DFT results

MACE-MPA-0 (machine-learned potential) gives orthorhombic MnFe$_{4}$Co$_{3}$ [Cmm2, #35] (+1.5% biaxial strain in the (001) plane) a ΔE vs. the undeformed cell of 5.059 meV per atom and a mean biaxial stress (tension positive) of 4.539 GPa.

PBE+D3(BJ) gives rhombohedral TlGaSeTe [R3m, #160] (+3.6% shear strain between [1-100] and [0001]) an average nearest-neighbor distance ⟨d$_{NN}$⟩ of 2.654 Å, a smallest first-neighbour distance of gallium of 2.566 Å and a d$_{max}$ from Ga to its first coordination shell of 2.630 Å.